Calculated properties

a free-standing (111) film of 6 cation layers cut from polar orthorhombic (Pca21) HfO2, polar axis c, 1×2 cell, with 2 × (OH⁻ added on the positive face and H⁺ added on the negative face), doped with 2 Al for Hf and 1 O vacancy per 90 Å² cell, dopants in the middle layers | LDA on r2SCAN+rVV10 geometries (remark: not checked against measurements; sensitive to the arrangement of H; its sign can depend on which middle layer the dopants took) | vacuum-level step change ΔΔE_vac (doped minus undoped, positive minus negative side of the polarisation) 0.07 eV